DFT results

r2SCAN meta-GGA predicts that Pb2TeSe (Cm) has an atomic volume of 33.4 Å³/atom.
DFT (PBE) predicts that Al6As4BiSb (C222) has an electron effective mass of 0.08 m₀.
DFT (PBEsol) predicts that MgZnSiO4 (Imma) has an atomic volume of 9.6 Å³/atom.
r²SCAN+rVV10 gives tungstenite (tungsten(IV) sulfide) (P6_3/mmc) a calculated band gap of 1.14 eV. When it is measured, the band gap is 1.35 eV (indirect, bulk).
MACE-MPA-0 (machine-learned potential) predicts that the (11-20) surface of hcp Re (P63/mmc) (9.7 Å film) has a surface energy of 3.28 J/m^2.
DFT (PBE) predicts that face-centered cubic gold(110) surface (13.0 Å thick) has a DOS near E_F (about ±0.2 eV) of 0.291 states/eV per atom.
DFT (PBEsol) predicts that the (100) surface of Hg5S4Se (I-4m2) (8.4 Å film) has a mean nearest-neighbour distance of 2.492 Å, a slab thickness d between the centres of the outermost atoms of 6.830 Å and a shortest interatomic distance of 2.463 Å.
HSE06@PBE predicts that the O_{i}[0] defect in InGaAl2O6 (R3) (40-site supercell) has a calculated widest DOS gap near the Fermi level E_F of 4.626 eV and a calculated energy gap between occupied and unoccupied states of 4.626 eV.
vdW-DF gives PtPd2NiGe4 (Pm) a DOS near E_F (about ±0.4 eV) of 0.324 states/eV per atom.
revPBE predicts that Rb3Ag2AuC6N6 (P-1) has an enthalpy of mixing ΔH_mix from the R-3 end members RbAuC2N2 and RbAgC2N2 of -0.645 meV/atom.
r2SCAN meta-GGA predicts that the V_{O}[0] defect in rutile iridium(IV) oxide (24-site supercell) (remark: doubtful: the average over energy may be far from the value at the Fermi level itself, and can even change the other way) has a DOS near E_F (about ±0.4 eV) of 0.477 states/eV per atom.
PBEsol+D3(BJ) gives the S_{N} defect in Ga2NP (P3m1) (substituted fraction x = 1/9) (remark: doubtful: it includes the strain energy of another functional's geometry) a ΔE_sub of -1.09 eV.
r²SCAN+rVV10 predicts that an atomically thin sheet of SnMoS2Se2 (Pm) (1L nanosheet) has a DOS near E_F (about ±0.2 eV) of 0.304 states/eV per atom.
r2SCAN meta-GGA predicts that KSrCl3 (P4/mbm) has a theoretical density of 2.336 g/cm^3, a mean nearest-neighbour distance of 2.944 Å, an a of 7.654 Å, a c of 5.656 Å and a mean K–neighbor distance (8 nearest neighbors) of 3.584 Å.
DFT (PBEsol) gives a thin film exposing the (100) face of Pt2GeSi (thickness t ≈ 7 Å (ordered-cell indices)) an E_vac − E_F of 4.90 eV.
r2SCAN meta-GGA gives the V_{P}[0] defect (8-fold site) in α-tungsten diphosphide (36-site supercell) a mean outward relaxation of the nearest neighbours around the defect of 0.002 Å and a largest host-atom relaxation distance of 0.144 Å.
DFT (PBE) predicts that the V_{As}[0] defect (next to 1 Al and 3 Ga) in Ga2AlAs3 (Cm) (30-atom supercell, elemental reference states) (remark: doubtful) has an E_form of 3.33 eV.
DFT-LDA gives an atomically thin sheet of Mo3S5Se (Cm) (2-layer-thick film) (remark: doubtful) a valence band maximum below the vacuum level of 5.73 eV.
optB88-vdW gives a thin film exposing the (10-10) face of GaAl5N6 (thickness ≈ 9 Å, indexed as {11-20} in the underlying hexagonal cell, Sc substituted for the outermost Al) an EA of 2.04 eV.
WC predicts that ScVC2(11-20) surface (R-3m) (6.1 Å thick) has a DOS near E_F (about ±0.2 eV) of 0.249 states/eV per atom.
DFT-LDA gives the Bi_{Zr} defect in zirconium(IV) oxide (Ccce) (doped at 1 in 8, biaxially strained by +2% in the (110) plane) a net magnetic moment of the simulation cell (spin only) of 0.977 μB and a largest atomic spin magnetic moment of 0.168 μB.
r2SCAN meta-GGA gives CoNiSi2(010) surface (Pmc2_1) (11.5 Å thick) a surface energy of 3.26 J/m^2.
DFT (PBE) predicts that D03 triiron silicide(110) surface (4.0 Å thick) has a surface energy of 2.17 J/m^2.
DFT (PBEsol) gives bismuth monophosphide(11-20) surface (R3m) (12.2 Å thick) a surface energy of 0.54 J/m^2.